Simulation summary

crystal; case; functional; remark; result
subsurface oxygen occupying an interstitial position in Cu(110); O in its lowest-energy position at depths up to 2.15 Å, 1.8 atoms nm⁻²; rev-vdW-DF2; -; "O local vibrational mode (LVM) frequency, lowest of three, host frozen 289 cm^-1; median of the three oxygen vibration frequencies in the rigid-lattice approximation 341 cm^-1; ν_max(O) (highest of 3 modes, fixed host) 430 cm^-1"
the gas-phase dissociative electron attachment e⁻ + GeFI → GeI⁻ + F; -; r²SCAN-D4//ωB97X-D3(BJ); not checked against measurements; thermochemical threshold Eth(0 K) 3.69 eV
amorphous In-Ga-Zn oxide (In:Ga:Zn = 2:1:1); "Ga atom (bonded to 5 O; 3.91 Å from the defect) at an O vacancy holding one H (charge +1; as H on metal; the missing O was bonded to 4 In; nearest metals In at 2.0 Å, In at 2.3 Å, In at 2.5 Å, In at 2.7 Å and In at 3.6 Å)"; HSE06 on r²SCAN geometries; "such values missed their lab check; a learned potential made the glass"; ⁷¹Ga quadrupole coupling C_Q (eQV_zz/h) 10.1 MHz
addition channel of the gas-phase MoO₂I₂ + HCHO reaction leading to Mo(HCOO)(OH)I₂; -; PBE0-D3(BJ)//ωB97X-D3(BJ); not checked against measurements; H(products) − H(reactants) at 298 K -61.4 kJ/mol